Calculated properties

## LaFePtGe2 [I-4m2], -3% biaxial strain in the (001) plane
DFT (PBE) results
net spin moment: 0.46 μB per atom

## chromium orthoniobate [I-4m2, no. 119]
LDA+U results
net spin moment: 0.50 μB per atom

## VPtSSe3 [P3m1], -4.5% biaxial strain in the (0001) plane, other dimensions held
PBE+D3(BJ) results
net spin moment: 0.18 μB per atom

## TaVNb₂S₈, ultrathin sheet, in-plane εxx = εyy = -1.2%
WC results
net spin moment: 0.09 μB per atom

## CeBiSe₂Cl₂ [P4mm, no. 99]
PBE+D3(BJ) results
net spin moment: 0.15 μB per atom

## IrCo₂ [Immm, no. 71]
WC results
net spin moment: 0.00 μB per atom

## TiNiAl2 [I4/mmm], +3% uniaxial strain along [001]
DFT (PBE) results
net spin moment: 0.29 μB per atom

## Ba2OsGaO6 [Fm-3m]
r2SCAN meta-GGA results
remark: not the ground state
net spin moment: 0.30 μB per atom

## Ca₂Mn₂Ga [C2/c, no. 15]
DFT (PBE) results
net spin moment: 0.00 μB per atom

## EuZnBr₄ [I4₁/a, no. 88]
PBE+U results
net spin moment: 1.17 μB per atom

## FeMo₂ [P-3m1, no. 164], ordered P-3m1 structure with 50% unlike-atom pairs
DFT (PBE) results
net spin moment: 0.82 μB per atom

## Co₂CuAl₂ [R-3m, no. 166], -3.6% biaxial strain parallel to (0001), zero out-of-plane strain
DFT (PBE) results
remark: doubtful
net spin moment: 0.40 μB per atom

## Pb₂CrWTe₆, ultrathin sheet
r2SCAN meta-GGA results
net spin moment: 0.28 μB per atom

## CsLi₇Fe₂O₆ [C2/m, no. 12]
r2SCAN meta-GGA results
net spin moment: 0.00 μB per atom

## CaVOF₄ [Fdd2, no. 43]
PBE+U results
net spin moment: 0.14 μB per atom

## rock-salt thulium monoarsenide [Fm-3m, no. 225]
DFT-LDA results
net spin moment: 0.86 μB per atom

## Pb₂SbVO₆ [Amm2, no. 38], uniaxial strain ∥ [010]: +2%, transverse dimensions constant
DFT (PBEsol) results
net spin moment: 0.14 μB per atom

## MnFeTi₂O₆ [R3, no. 146]
DFT (PBEsol) results
net spin moment: 0.10 μB per atom

## RuTiAl₂ [Fm-3m, no. 225], lattice fixed to that of RuNiAl₂
r2SCAN meta-GGA results
net spin moment: 0.14 μB per atom

## rutile-type nickelous fluoride, biaxially strained by -1.2% in the (001) plane
DFT (PBEsol) results
net spin moment: 0.00 μB per atom

## FeCo₃Pt₂ [P3m1, no. 156]
DFT (PBE) results
net spin moment: 1.36 μB per atom

## hcp thulium [P6₃/mmc, no. 194], ε_[11-20] = -3%, uniaxial
DFT (PBEsol) results
net spin moment: 1.10 μB per atom
observed: unstrained Tm (P63/mmc): saturation moment per atom = 7.14 μB (extrapolated to 0 K)

## Mn₂Fe₂PdNi₃ [Pmmm, no. 47], ε_[010] = -1.5%, uniaxial
AM05 results
net spin moment: 1.81 μB per atom

## tetragonal molybdenum(IV) oxide, ε_[001] = +3.6%, uniaxial
WC results
net spin moment: 0.66 μB per atom